{"formula": "Ca2MoSe3", "sg": "P-1", "xc": "r²SCAN+rVV10", "magnetization M [μB per atom]": 0.00}
{"formula": "La2PdS5", "sg": "I4/mmm, tetragonal", "xc": "r²SCAN+rVV10", "magnetization M [μB per atom]": 0.00}
{"formula": "Cr2TcO6", "sg": "P-31m", "xc": "r²SCANh", "remark": "the magnetic order is undecided", "magnetization M [μB per atom]": 0.11}
{"formula": "LiPt2Ga", "sg": "Fm-3m, cubic", "xc": "DFT-r2SCAN", "magnetization M [μB per atom]": 0.00}
{"formula": "sodium cuprate(III)", "sg": "R-3m, rhombohedral", "xc": "r²SCAN+U", "magnetization M [μB per atom]": 0.00}
{"formula": "RhAu2Al6", "sg": "I4/mmm, tetragonal", "xc": "DFT-r2SCAN", "magnetization M [μB per atom]": 0.00}
{"formula": "Cu3AlO6", "sg": "C2/m, monoclinic", "xc": "DFT-r2SCAN", "magnetization M [μB per atom]": 0.00}
{"formula": "Sn2OS3", "sg": "P-3", "xc": "r²SCAN+rVV10", "magnetization M [μB per atom]": 0.00}
{"formula": "Ru3P4", "sg": "I4122", "xc": "r²SCAN+rVV10", "magnetization M [μB per atom]": 0.00}
{"formula": "SnNb2O7", "sg": "Cc, monoclinic", "xc": "r²SCAN+rVV10", "magnetization M [μB per atom]": 0.00}
{"formula": "Ca3MoO5", "sg": "C2/m, monoclinic", "xc": "DFT-HSE06", "magnetization M [μB per atom]": 0.00}
{"formula": "AgAs3", "sg": "I-42d, tetragonal", "xc": "r²SCAN+rVV10", "magnetization M [μB per atom]": 0.00}
{"formula": "CuMgCrTe3", "sg": "P-31m, trigonal", "xc": "r²SCAN+rVV10", "magnetization M [μB per atom]": 0.00}
{"formula": "SrAuSnF7", "sg": "Pmmm", "xc": "DFT-r2SCAN", "magnetization M [μB per atom]": 0.00}
{"formula": "trivanadium heptoxide", "sg": "C2/c, monoclinic", "xc": "r²SCAN+U", "remark": "the magnetic order is undecided", "magnetization M [μB per atom]": 0.10}
{"formula": "Re3Se4Cl", "sg": "P-1, triclinic", "xc": "r²SCAN+rVV10", "magnetization M [μB per atom]": 0.00}
{"formula": "Ti13Mn5Cu6O4", "sg": "C2/m, monoclinic", "xc": "DFT-r2SCAN", "magnetization M [μB per atom]": 0.27}
{"formula": "Mg2MoO5", "sg": "C2/m, monoclinic", "xc": "DFT-r2SCAN", "magnetization M [μB per atom]": 0.00}
{"formula": "LaHfNbO5", "sg": "Cmc21", "xc": "DFT-r2SCAN", "magnetization M [μB per atom]": 0.00}
{"formula": "orthorhombic perovskite CaVO3", "xc": "DFT-r2SCAN", "magnetization M [μB per atom]": 0.20}
{"formula": "BaNiC", "sg": "P-3m1, trigonal", "xc": "DFT-r2SCAN", "magnetization M [μB per atom]": 0.00}
{"formula": "LaTh3Fe8Ge8", "sg": "P4/mmm, tetragonal", "xc": "DFT-r2SCAN", "magnetization M [μB per atom]": 0.00}
{"formula": "GeW2O7", "sg": "P4/nmm, tetragonal", "xc": "r²SCAN+U+rVV10", "magnetization M [μB per atom]": 0.00}
{"formula": "Ni3SnO5", "sg": "Cm, monoclinic", "xc": "r²SCAN+U+rVV10", "magnetization M [μB per atom]": 0.00}
{"formula": "Li2HgSiTe4", "sg": "I-4, tetragonal", "xc": "r²SCAN+rVV10", "magnetization M [μB per atom]": 0.00}
{"formula": "Rb3Hg2Cl7", "sg": "I4/mmm, tetragonal", "xc": "HSEsol", "magnetization M [μB per atom]": 0.00}
{"formula": "Nb2MoZn6", "sg": "Cmc21", "xc": "DFT-r2SCAN", "magnetization M [μB per atom]": 0.00}
{"formula": "CsAgF6", "sg": "Fm-3m, cubic", "xc": "DFT-r2SCAN", "magnetization M [μB per atom]": 0.00}
{"formula": "La2Th3", "sg": "I4/mmm, tetragonal", "xc": "r²SCAN+rVV10", "magnetization M [μB per atom]": 0.00}
{"formula": "HfIrSiTe6", "sg": "P2/m", "xc": "r²SCAN+rVV10", "magnetization M [μB per atom]": 0.00}
{"formula": "MoSiO5", "sg": "Cc, monoclinic", "xc": "r²SCAN+rVV10", "magnetization M [μB per atom]": 0.00}
{"formula": "FeGa2Sn", "sg": "Pnma, orthorhombic", "xc": "DFT-r2SCAN", "magnetization M [μB per atom]": 0.42}